{"compound": "cubic Y2O3", "space_group": "Ia-3", "system": "complex formed by substitutional Si on the Y site and interstitial O, charge +1, C1 symmetry, atom: the defect's O, with 1 O, 1 Si and 2 Y as neighbours", "method": "r²SCAN", "on-site force constant (stiffest axis, with all other atoms held) [eV/Å²]": 31.8, "on-site force constant (middle axis, with all other atoms held) [eV/Å²]": 12.5, "on-site force constant (softest axis, with all other atoms held) [eV/Å²]": 4.00}
{"compound": "baddeleyite (ZrO2)", "system": "complex formed by substitutional C on the O site and substitutional La on the Zr site, charge 0, at a 4-fold site of O, C1 symmetry, atom: the defect's C, with 1 O, 3 Zr and 1 La as neighbours", "method": "r²SCAN", "on-site force constant (stiffest axis, with all other atoms held) [eV/Å²]": 30.1, "on-site force constant (middle axis, with all other atoms held) [eV/Å²]": 25.9, "on-site force constant (softest axis, with all other atoms held) [eV/Å²]": 8.17}
{"compound": "BN", "space_group": "F-43m", "system": "C on B's site next to a vacancy of B, charge 0, Cs symmetry, atom: the defect's C, with 4 N as neighbours", "method": "r²SCAN", "on-site force constant (stiffest axis, with all other atoms held) [eV/Å²]": 45.9, "on-site force constant (middle axis, with all other atoms held) [eV/Å²]": 37.4, "on-site force constant (softest axis, with all other atoms held) [eV/Å²]": 31.6}
{"compound": "wurtzite GaN", "space_group": "P63mc", "system": "complex formed by substitutional Be on the Ga site and substitutional Sc on the Ga site, charge 0, Cs symmetry, atom: the defect's Be, with 3 N as neighbours", "method": "r²SCAN", "on-site force constant (stiffest axis, with all other atoms held) [eV/Å²]": 15.9, "on-site force constant (middle axis, with all other atoms held) [eV/Å²]": 15.0, "on-site force constant (softest axis, with all other atoms held) [eV/Å²]": 7.19}
{"compound": "cubic diamond (C)", "system": "complex formed by substitutional N and substitutional O, charge -1, Cs symmetry, atom: the defect's N, with 3 C as neighbours", "method": "r²SCAN", "on-site force constant (stiffest axis, with all other atoms held) [eV/Å²]": 54.0, "on-site force constant (middle axis, with all other atoms held) [eV/Å²]": 49.7, "on-site force constant (softest axis, with all other atoms held) [eV/Å²]": 28.7}
{"compound": "α-Al2O3", "space_group": "R-3c", "system": "Be on Al's site, charge 0, C1 but nearly C3 symmetry, atom: the defect's Be, with 3 O as neighbours", "method": "r²SCAN", "remark": "a nearby empty level may soften the modes too much", "on-site force constant (stiffest axis, with all other atoms held) [eV/Å²]": 19.4, "on-site force constant (middle axis, with all other atoms held) [eV/Å²]": 17.7, "on-site force constant (softest axis, with all other atoms held) [eV/Å²]": 4.81}